Computed values

r²SCAN with spin–orbit coupling predicts that Br6 Li2 Na1 Tl1 in R3, rhombohedral has a VB spin splitting of 46 meV, a conduction-band spin splitting Δc of 0.00 meV and a spin-splitting coefficient αCB of 0.09 eV Å. r²SCAN predicts that Ni4 Sc3 Sn4 in Immm, orthorhombic has an enthalpy of formation of -0.42 eV per atom. r²SCAN+rVV10 gives WSeS in P-3m1 a modulus of the sulfur nuclear quadrupole coupling e²Qq/h of 8.14 MHz and a highest NQR transition frequency for S of 4.07 MHz. r²SCAN gives Ag1 Au1 Fe1 Pd1 in P4mm, tetragonal a 5d orbital population per Au atom (occupied states) of 9.7 and an EF-referenced center of mass of the occupied Au 5d partial DOS of -4.92 eV. r²SCAN predicts that B1 Mo2 Ru6 in Fm-3m, cubic has an imaginary part of the dielectric constant due to interband transitions at 0.5 eV of 74, an imaginary part of the dielectric constant due to interband transitions at 0.75 eV of 56, an imaginary part of the dielectric constant due to interband transitions at 1 eV of 58, an imaginary part of the dielectric constant due to interband transitions at 1.25 eV of 77, an imaginary part of the dielectric constant due to interband transitions at 1.5 eV of 72 and an imaginary part of the dielectric constant due to interband transitions at 2 eV of 43. r²SCAN+rVV10 gives MgSeO3·6H2O in R3, rhombohedral an electric field gradient Vzz at Mg of 0.005 ×10²¹ V/m², a (Vxx − Vyy)/Vzz at the Mg site of 0.00, a modulus of the magnesium nuclear quadrupole coupling e²Qq/h of 0.024 MHz, a highest NQR transition frequency for Mg of 0.007 MHz, an electric field gradient Vzz at Se of -36.1 ×10²¹ V/m² and a (Vxx − Vyy)/Vzz at the Se site of 0.00. r²SCAN gives Ba3BN3 in P4/mmm an enthalpy of formation of -1.00 eV per atom. r²SCAN predicts that Al1 Pt1 Zr4 in I422, tetragonal has a shear elastic modulus of 21.9 GPa, a Young's modulus of 62.0 GPa, a Poisson ratio (ν) of 0.42, a mass per unit volume of 7.93 g/cm3, a bulk modulus of 125 GPa and a universal anisotropy of 2.4. r²SCAN gives AgMn2S4 in Fd-3m a second-order elastic constant C11 of 90.1 GPa, a second-order elastic constant C12 of 73.3 GPa and a second-order elastic constant C44 of 31.5 GPa. r²SCAN gives K3NaV2O7 in C2/m an enthalpy of formation of -2.47 eV per atom. HSE predicts that Au1 H3 Rb2 in C2/c, monoclinic has a calculated direct band gap of 1.87 eV, a calculated SOC-corrected band gap of 1.80 eV and a calculated minimum direct band gap with spin-orbit coupling of 1.84 eV. r²SCAN gives Ag1 Au2 La1 in Pmmn, orthorhombic a 5d orbital population per La atom (occupied states) of 2.3, an EF-referenced center of mass of the occupied La 5d partial DOS of -2.91 eV, a 4f orbital population per La atom (occupied states) of 0.2, an EF-referenced center of mass of the occupied La 4f partial DOS of -2.83 eV, a 4d orbital population per Ag atom (occupied states) of 9.8 and an EF-referenced center of mass of the occupied Ag 4d partial DOS of -4.70 eV.